α-cristobalite SiO2(101) with 4.9 single silanols per nm², band of the rock of CH2 bonded to C and Si (mixed with the rock of CH3 bonded to C; rock of CH2 bonded to two C; one mode per cell) at the reacting site after the step O-H* + Si(nPr)Cl3 → O-Si(nPr)Cl2* + HCl, 1.6 nm² cell by DFT-PBEsol (remark: not checked against measurements; the product may have lower forms) => per-cell infrared absorption intensity for light polarized normal to the surface 0.3 km/mol
otherwise hydrogen-saturated 2×1 silicon (001) surface, band of the wag of SbH2 bonded to Ge (one mode per cell) at the reacting site after the step SbH3(g) → SbH2* + H* (at the two atoms of one dimer (bare Ge and bare Ge)), 2.4 nm² supercell by DFT-PBEsol (remark: not checked against measurements; the product may have lower forms) => per-cell infrared absorption intensity for light polarized normal to the surface 13 km/mol